Simulation summary

Q: What does HISS give for the point defect Wᵢ in 4H-carborundum (net spin 0 μB at charge +4 and 1 μB at charge +3) (remark: an unsure charge correction)?
A: The mass-weighted atomic displacement between the relaxed +4 and +3 charge states is 2.51 amu^½ Å and the ΔR_max between charge states +4 and +3 is 0.16 Å.

Task: estimate the DD-r2SCAN result for the point defect Br(O) in monoclinic hafnium(IV) oxide [P2₁/c] (on the O site with 3 Hf neighbours at a mean 2.08 Å, net spin 0 μB at charge +3 and 1 μB at charge +2) (remark: it has rearranged away from the named sites; one charge is never the lowest (negative U)).
Answer: mass-weighted atomic displacement between the relaxed +3 and +2 charge states 7.19 amu^½ Å and ΔR_max between charge states +3 and +2 0.58 Å

Task: estimate the HISS result for the point defect Sb(Al) in corundum (aluminum(III) oxide) (net spin 1 μB at charge -3 and 0 μB at charge -4, in a metastable form at charge -3) (remark: one charge is never the lowest (negative U); an unsure charge correction).
Answer: mass-weighted atomic displacement between the relaxed -3 and -4 charge states 3.55 amu^½ Å and ΔR_max between charge states -3 and -4 0.30 Å

Task: estimate the DD-r2SCAN result for the point defect Re(Si) in β-trisilicon tetranitride [P6₃/m] (net spin 2 μB at charge +1 and 1 μB at charge 0).
Answer: mass-weighted atomic displacement between the relaxed +1 and 0 charge states 1.74 amu^½ Å and ΔR_max between charge states +1 and 0 0.11 Å